Calculated properties

Crystal, Space group, System, Functional, Remark, Binding energy of the complex (positive if association is favoured) [eV]
elemental ruthenium (Ru), "P6_3/mmc, hexagonal", "Cu_Ru + O_i defect complex, 96-atom host supercell, defects separated by 1.80 Å, no host atom adjacent to both, 3 ruthenium atoms next to the oxygen", PBEsol on rescaled r2SCAN geometries, "not checked against measurements; the interaction reaches far, so further shells and periodic images may matter", 0.537
aluminium (Al), "Fm-3m, cubic", "W_Al + O_i defect complex, 3.44 Å pair in a 108-site cell, 2 host atoms common to both first shells, O–Al coordination number 4", RPBE on rescaled r2SCAN geometries, not checked against measurements; may not be converged with the k-mesh, -0.001